DFT results

Task: estimate the r2SCAN on r2SCAN+rVV10 geometries result for 2H-phase MoSe2 (P63/mmc) with 1% Cl-for-Se substitution (dopant concentration 3.2×10²⁰ cm⁻³) (bulk, neutral dopants in a periodic supercell, pristine r2SCAN+rVV10 lattice constants, 3m site symmetry, SOC neglected) (remark: the same calculation in HSE06 missed its lab check; another form is close in energy, and other methods may prefer it).
Answer: Drude effective mass in the c direction of the dopant-free host with the same number of electrons in rigid bands 0.583 m₀ and optical effective mass perpendicular to the c axis (undoped host, rigid bands, same electron concentration) 0.670 m₀

Task: estimate the r2SCAN meta-GGA result for anatase TiO2 (I41/amd) with F on 1.56% of the O sites (9.1×10²⁰ cm⁻³) (periodic array of neutral dopants, at the undoped r2SCAN lattice, no spin-orbit coupling) (remark: the same calculation in HSE06 missed its lab check).
Answer: Drude effective mass in the c direction of the dopant-free host with the same number of electrons in rigid bands 6.14 m₀ and optical effective mass perpendicular to the c axis (undoped host, rigid bands, same electron concentration) 0.615 m₀

Task: estimate the TASK on r2SCAN geometries result for W_Sn-doped Zn2SnO4 (P4122) at 6.25% Sn-site occupancy, 7.7×10²⁰ cm⁻³ (periodically repeated neutral dopants, lattice constants fixed at the undoped r2SCAN values, no SOC) (remark: the same calculation in HSE06 missed its lab check; dopant states pin the Fermi level, so the carrier count is an estimate).
Answer: Drude effective mass in the c direction of the dopant-free host with the same number of electrons in rigid bands 0.363 m₀ and optical effective mass perpendicular to the c axis (undoped host, rigid bands, same electron concentration) 0.356 m₀

Task: estimate the LAK on r2SCAN+rVV10 geometries result for 2H-phase MoSe2 (P63/mmc) with 2.08% Br-for-Se substitution (dopant concentration 6.7×10²⁰ cm⁻³) (bulk layered compound, periodic impurities in the neutral charge state, lattice vectors from r2SCAN+rVV10 before doping, SOC off) (remark: the same calculation in HSE06 missed its lab check).
Answer: Drude effective mass in the c direction of the dopant-free host with the same number of electrons in rigid bands 0.606 m₀ and optical effective mass perpendicular to the c axis (undoped host, rigid bands, same electron concentration) 0.727 m₀

Q: What does r2SCAN meta-GGA give for GaAlAs2 (P-4m2) with Se on 6.25% of the As sites (1.4×10²¹ cm⁻³) (ordered alloy, periodic array of neutral dopants, at the undoped r2SCAN lattice, no spin-orbit coupling) (remark: the same calculation in HSE06 missed its lab check)?
A: The Drude effective mass in the c direction of the dopant-free host with the same number of electrons in rigid bands is 0.409 m₀ and the optical effective mass perpendicular to the c axis (undoped host, rigid bands, same electron concentration) is 0.348 m₀.

Q: What does LAK on r2SCAN geometries give for Zn-site-doped ZnO (P63mc, [Ce]/([Ce]+[Zn]) = 2.78%, N_Ce = 1.2×10²¹ cm⁻³) (supercell with periodic neutral dopants, lattice constants from r2SCAN for the undoped host, m site, no spin-orbit) (remark: the same calculation in HSE06 missed its lab check; another form is close in energy, and other methods may prefer it)?
A: The Drude effective mass in the c direction of the dopant-free host with the same number of electrons in rigid bands is 0.458 m₀ and the optical effective mass perpendicular to the c axis (undoped host, rigid bands, same electron concentration) is 0.475 m₀.

Q: What does LAK on r2SCAN+rVV10 geometries give for Br-doped HfS2 (P3̅m1), 5.56% Br_S, 1.7×10²¹ cm⁻³ (bulk layered compound, periodic impurities in the neutral charge state, lattice vectors from r2SCAN+rVV10 before doping, SOC off) (remark: the same calculation in HSE06 missed its lab check)?
A: The Drude effective mass in the c direction of the dopant-free host with the same number of electrons in rigid bands is 8.10 m₀ and the optical effective mass perpendicular to the c axis (undoped host, rigid bands, same electron concentration) is 0.517 m₀.

Q: What does LAK on r2SCAN geometries give for Zn2SnO4 (P4122) with Zr on 6.25% of the Zn sites (1.5×10²¹ cm⁻³) (periodic array of neutral dopants, site beside 6 O, at the undoped r2SCAN lattice, site symmetry 2, no spin-orbit coupling) (remark: the same calculation in HSE06 missed its lab check; another form is close in energy, and other methods may prefer it)?
A: The Drude effective mass in the c direction of the dopant-free host with the same number of electrons in rigid bands is 0.566 m₀ and the optical effective mass perpendicular to the c axis (undoped host, rigid bands, same electron concentration) is 0.579 m₀.